Simulation summary

[PBEsol] monoclinic Li3Sn2Bi2 (space group C2/m, no. 12): density of states within about 0.2 eV of the Fermi level = 0.392 states/eV per atom
[PBE] tetragonal CaPd2Si2 (space group I4/mmm, no. 139), fixed YPd2Si2 cell: density of states within about 0.2 eV of the Fermi level = 0.533 states/eV per atom, Drude plasma energy (mean over directions) = 4.989 eV, Drude plasma energy (in the basal plane) = 4.851 eV, Drude plasma energy (along c) = 5.253 eV, resistivity times mean free path, ρλ (mean over directions) = 11.22 10⁻¹⁶ Ω m², resistivity times mean free path, ρλ (in the basal plane) = 10.96 10⁻¹⁶ Ω m²
[PBE] tetragonal SnPb2Ge3 (space group I-4m2, no. 119), +1.5% biaxial strain parallel to (001), zero out-of-plane strain: density of states within about 0.2 eV of the Fermi level = 0.171 states/eV per atom, energy relative to the unstrained cell = 3.370 meV/atom, mean in-plane stress, positive in tension = 1.192 GPa
[rSCAN] B2 TiOs (space group Pm-3m, no. 221): density of states within about 0.2 eV of the Fermi level = 0.165 states/eV per atom, mean Fermi velocity = 7.690 10⁵ m/s
[r2SCAN] tetragonal Co2ZrSi2 (space group I4/mmm, no. 139): density of states within about 0.2 eV of the Fermi level = 0.440 states/eV per atom
[r2SCAN] VSiC2 (space group P3m1): density of states within about 0.2 eV of the Fermi level = 0.269 states/eV per atom, mean Fermi velocity = 2.127 10⁵ m/s, spin polarisation near the Fermi level = 91.01 %, largest spin moment on one atom = 0.788 μB
[PBEsol] Ti2CoCu (space group P4/mmm), -1% uniaxial strain along [100]: density of states within about 0.2 eV of the Fermi level = 1.139 states/eV per atom, mean Fermi velocity = 2.796 10⁵ m/s, energy relative to the unstrained cell = 0.614 meV/atom, uniaxial stress, positive in tension = -1.242 GPa
[PW91] hexagonal HfN (space group P63/mmc, no. 194), uniaxial [0001] strain of +3.6%: density of states within about 0.2 eV of the Fermi level = 0.296 states/eV per atom
[PBE] BeMn2S2Se (space group P3m1) (remark: not the ground state): density of states within about 0.2 eV of the Fermi level = 0.304 states/eV per atom, spin polarisation near the Fermi level = -44.81 %, largest spin moment on one atom = 4.279 μB
[PBE] PtSb (space group P63/mmc), on the lattice of NiSb: density of states within about 0.2 eV of the Fermi level = 0.323 states/eV per atom, mean Fermi velocity = 8.609 10⁵ m/s, Drude plasma energy (mean over directions) = 6.940 eV, Drude plasma energy (in the basal plane) = 7.021 eV, Drude plasma energy (along c) = 6.773 eV, resistivity times mean free path, ρλ (mean over directions) = 10.54 10⁻¹⁶ Ω m²
[PBEsol] orthorhombic TiTaSi4 (space group F222, no. 22), (010)-plane biaxial strain: -2%: density of states within about 0.2 eV of the Fermi level = 0.256 states/eV per atom, energy relative to the unstrained cell = 19.41 meV/atom, mean in-plane stress, positive in tension = -11.14 GPa
[PBEsol] hexagonal HfMoN2 (space group P-6m2, no. 187), (0001)-plane biaxial strain: -1.5%: density of states within about 0.2 eV of the Fermi level = 0.381 states/eV per atom, mean Fermi velocity = 4.736 10⁵ m/s, energy relative to the unstrained cell = 10.39 meV/atom, mean in-plane stress, positive in tension = -9.532 GPa
[LDA] CoO2, free-standing 2D crystal, uniaxial strain of +0.8% in the sheet plane, transverse to the shortest primitive vector: density of states within about 0.2 eV of the Fermi level = 0.802 states/eV per atom
[PBEsol] tetragonal Ge2Si (space group I4/mmm, no. 139): density of states within about 0.2 eV of the Fermi level = 0.428 states/eV per atom, mean Fermi velocity = 12.04 10⁵ m/s, energy relative to the P3m1 structure = 316.8 meV/atom
[RPBE] diamond-cubic Sn, +1% biaxial strain parallel to (111), zero out-of-plane strain: density of states within about 0.2 eV of the Fermi level = 0.047 states/eV per atom
[PBEsol] MnAuZn2 (space group P4/mmm): density of states within about 0.2 eV of the Fermi level = 0.452 states/eV per atom, mean Fermi velocity = 5.432 10⁵ m/s, spin polarisation near the Fermi level = -36.95 %, largest spin moment on one atom = 2.723 μB